Computed values

An N atom (in C3H8HfN; bonded to 2 C and Hf) of the adsorbed product of the step O-H* + (O)2Hf(NEtMe)2* → (O)3Hf(NEtMe)* + HNEtMe (earlier: Hf(NEtMe)4 binds at O-H and loses NEtMe as HNEtMe, then the grafted group loses NEtMe as HNEtMe to another O-H) on amorphous SiO2 with 4.1 OH per nm² (coverage 0.69 per nm²) was studied in PBEsol ΔSCF on r2SCAN+rVV10 geometries (remark: not checked against measurements; one small patch, and a learned potential made the glass; the surface is metastable, as it has a lower form; the product may have lower forms), where its change in N 1s binding energy from its value for N bonded to 2 C and one Hf in tetrakis(ethylmethylamido)hafnium(IV) vapour equals 0.89 eV.